First-principles data

Q: What does AM05 give for V2MoMn (P4/mmm, tetragonal)?
A: The density of states within about 0.4 eV of the Fermi level is 0.645 states/eV per atom.

Q: What does GGA-PBEsol give for a neutral Zr vacancy in Zr2Cu2GeSiAs2 (P-4m2) (32-atom cell)?
A: The density of states within about 0.4 eV of the Fermi level is 0.284 states/eV per atom.

Q: What does r²SCAN give for GeSi12C (R3m, rhombohedral)?
A: The density of states within about 0.4 eV of the Fermi level is 0.042 states/eV per atom.

Q: What does HSE06+D3(BJ) give for a 2D slab of NiTa2S6 (C2/m, monoclinic) (1 layer thick) (remark: doubtful)?
A: The electron affinity is 5.57 eV.

Task: estimate the GGA-PBEsol result for In_Pd (site 1 of 4) in Pd9CuSn2 (P4/mmm, tetragonal) (1 out of 18).
Answer: density of states within about 0.4 eV of the Fermi level 0.668 states/eV per atom

Q: What does rev-vdW-DF2 give for Hf3Pt4Si4 (C2/m, monoclinic)?
A: The density of states within about 0.4 eV of the Fermi level is 0.313 states/eV per atom.

Task: estimate the GGA-PBEsol result for the (100) surface of TbNi2Si2 (I4/mmm) (5.9 Å film).
Answer: work function 4.11 eV

Task: estimate the r2SCAN+rVV10 result for Vac_W^{0} (next to 3 Hf, 12 V and 1 W) in HfV8W3 (P3m1, trigonal) (supercell size: 36 atoms, reference: pure elements).
Answer: formation energy 6.37 eV

Task: estimate the HISS+SOC result for a (100) slab of Ba2SrB2O6 (C2/m, monoclinic) (slab thickness = 8.5 Å).
Answer: electron affinity 0.74 eV

Task: estimate the HSE result for YNi3Si3 (I4/mmm, tetragonal).
Answer: density of states within about 0.4 eV of the Fermi level 0.278 states/eV per atom

Q: What does MACE-MPA-0 (machine-learned potential) give for Mn_Mg (10-fold site) in Mg4AuSn (R-3m, rhombohedral) (1 out of 16)?
A: The substitution energy is 1.20 eV.

Task: estimate the r²SCAN result for WRhAl2 (Cmmm, orthorhombic).
Answer: lattice constant a 3.990 Å, lattice constant b 3.981 Å, lattice constant c 7.202 Å, density 9.892 g/cm³, mean distance to the nearest neighbour 2.619 Å and mean distance from W to its 12 nearest neighbours 2.823 Å

Task: estimate the HSE result for BaYCuSe3 (P21/m, monoclinic).
Answer: calculated smallest direct gap 1.544 eV

Q: What does r²SCAN give for a (10-10) slab of ZrTaAlC (P63mc, hexagonal) (slab thickness = 5.5 Å)?
A: The density of states within about 0.2 eV of the Fermi level is 0.603 states/eV per atom.

Task: estimate the HSE result for Cd_In in InGa5BAs7 (R3m, rhombohedral) (1 out of 4).
Answer: calculated gap between filled and empty levels 0.000 eV

Task: estimate the GGA-PBEsol result for HfPdNiAl (P-3m1, trigonal) (remark: without LO-TO splitting).
Answer: highest zone-center phonon 349 cm⁻¹

Q: What does r²SCAN give for Sn_As (site 2 of 4) in Ga8P3As4Sb (Pm, monoclinic) (1 out of 8)?
A: The lattice constant a is 6.980 Å, the lattice constant b is 3.972 Å, the lattice constant c is 13.37 Å, the mean distance from the doped site to its 4 nearest neighbours is 2.561 Å and the change in volume per atom is 1.558 %.

Q: What does r²SCAN give for V_Si^{0} in K2Mg2Si2O7 (P-31m, trigonal) (39-atom host supercell)?
A: The mean outward shift of the defect site's first shell of neighbours is 0.310 Å and the largest shift of a host atom is 0.404 Å.

Q: What does r²SCAN give for Cd2Zn3S3Se2 (R3m, rhombohedral)?
A: The calculated smallest direct gap is 1.186 eV.

Q: What does r²SCAN give for a (101) slab of Ir2Rh (I4/mmm, tetragonal) (slab thickness = 10.5 Å)?
A: The work function is 5.03 eV.

Task: estimate the r²SCAN result for a film with its surfaces parallel to the (100) planes of Mg2LaZn2 (≈9-Å-thick layer with the outermost La substituted by Sc, indices in the ordered crystal's lattice basis).
Answer: work function 3.61 eV

Task: estimate the GGA-PBEsol result for Zr_Hf in ScHf2B6 (P-31m, trigonal) (1 out of 12).
Answer: density of states within about 0.4 eV of the Fermi level 0.174 states/eV per atom

Task: estimate the HSE result for HfTi2Si2 (P4/mbm).
Answer: density of states within about 0.2 eV of the Fermi level 0.551 states/eV per atom

Q: What does optB88-vdW give for Te_Sb (site 2 of 2) in SbS2 (C2/m, monoclinic) (1 out of 12)?
A: The calculated widest gap near the Fermi level is 0.653 eV and the calculated gap between filled and empty levels is 0.000 eV.